Computed values

trigonal Te (space group P3121) was studied in PBEsol+D4, where its frequency of the lowest Γ-point optical mode (negative values denote imaginary frequencies) equals 80.21 1/cm.

Within PET-OMat-S (machine-learned potential), GePt<sub>6</sub>Si<sub>2</sub> (space group #174) is found to have a frequency of the lowest Γ-point optical mode (negative values denote imaginary frequencies) of -27.93 1/cm.

Ge<sub>2</sub>IrNi<sub>2</sub>PtSi<sub>2</sub> (space group #6) was studied in PET-OMat-S (machine-learned potential), where its frequency of the lowest Γ-point optical mode (negative values denote imaginary frequencies) equals 93.92 1/cm.

Within MACE-MPA-0+D3(BJ) (machine-learned potential), MoSe<sub>4</sub>W (space group #59) (-1% uniaxial deformation along [010]) is found to have a frequency of the lowest Γ-point optical mode (negative values denote imaginary frequencies) of 22.42 1/cm.